* Cl atom adsorbed on the Si-terminated Mo$_5$Si$_3$(110) surface: optB88-vdW//rev-vdW-DF2 (remark: the same calculation in rev-vdW-DF2 missed its lab check on binding energies) harmonic-oscillator adsorption free energy at 10 Pa, 200 °C -2.85 eV, harmonic-oscillator adsorption free energy at 10 Pa, 300 °C -2.64 eV, harmonic-oscillator adsorption free energy at 10 Pa, 400 °C -2.44 eV
* low-density amorphous InGaZnO$_4$ (5.24 g/cm³), Ga atom (bonded to 4 O; 2.05 Å from the defect) at an O vacancy (charge +2; the missing O was bonded to 1 Ga and 3 Zn; nearest metals Zn at 1.8 Å, Ga at 2.0 Å, Zn at 2.8 Å, Zn at 2.8 Å and In at 3.5 Å): LAK on r2SCAN geometries (remark: such values missed their lab check; a learned potential made the glass; includes a lasting rearrangement of the glass) ⁷¹Ga NMR quadrupolar coupling parameter C_Q 15.0 MHz